one-shot HSE06 on r2SCAN+rVV10 orbitals and geometries predicts that an isolated slab with 6 metal-atom layers built from bulk P21/c ZrO2 in the (001) orientation (2x1 slab supercell without adsorbates) (remark: not checked against measurements; the k-mesh can miss a band edge) has an average ionization potential of the two surfaces of 8.86 eV, an E_vac − E_CBM averaged over both faces of 3.37 eV and a calculated band gap (counting any surface states) of 5.50 eV.